Calculated properties

Within the study of a defect in DD-RSH-CAM (with r²SCAN's lattice and size correction), the point defect V<sub>S</sub> in Li<sub>2</sub>SrS<sub>2</sub> in Pnma is found to have an anion vacancy donor level below the conduction band minimum (DD-RSH-CAM) of 1.42 eV and a deepest defect level from the nearest band edge (DD-RSH-CAM) of 2.25 eV. Within the study of a defect in DD-RSH-CAM (with r²SCAN's lattice and size correction), the point defect V<sub>O</sub> in GdFeO3-type NaPaO<sub>3</sub> is found to have an anion vacancy donor level below the conduction band minimum (DD-RSH-CAM) of 1.88 eV and a deepest defect level from the nearest band edge (DD-RSH-CAM) of 3.15 eV. The point defect V<sub>Cl</sub> in LiMgCl<sub>3</sub> in R3c was studied in the study of a defect in DD-RSH-CAM (with r²SCAN+rVV10's lattice and size correction), where its anion vacancy donor level below the conduction band minimum (DD-RSH-CAM) equals 2.47 eV, its E<sub>A</sub> − E<sub>VBM</sub> of the defect (DD-RSH-CAM) equals 6.30 eV and its deepest defect level from the nearest band edge (DD-RSH-CAM) equals 2.47 eV. Within the study of a defect in DD-RSH-CAM (with r²SCAN+rVV10's lattice and size correction), S vacancy in AcSCl in F-43m is found to have an anion vacancy donor level below the conduction band minimum (DD-RSH-CAM) of 1.09 eV and a deepest defect level from the nearest band edge (DD-RSH-CAM) of 1.37 eV. Within the study of a defect in DD-RSH-CAM (with r²SCAN's lattice and size correction), the point defect V<sub>N</sub> in ZnAl<sub>2</sub>SiN<sub>4</sub> in Cm is found to have an anion vacancy donor level below the conduction band minimum (DD-RSH-CAM) of 1.44 eV, an E<sub>A</sub> − E<sub>VBM</sub> of the defect (DD-RSH-CAM) of 4.95 eV and a deepest defect level from the nearest band edge (DD-RSH-CAM) of 1.45 eV. S vacancy in Cs2Li2ZrS4 in P42/mcm was studied in the study of a defect in DD-RSH-CAM (with r²SCAN's lattice and size correction), where its anion vacancy donor level below the conduction band minimum (DD-RSH-CAM) equals 1.88 eV and its deepest defect level from the nearest band edge (DD-RSH-CAM) equals 1.88 eV.